DFT results

We ran a fit to the RPA's screening (on r2SCAN's bands) on TlCl3 (P63/m) and found that its reciprocal screening length is 1.22 Å⁻¹.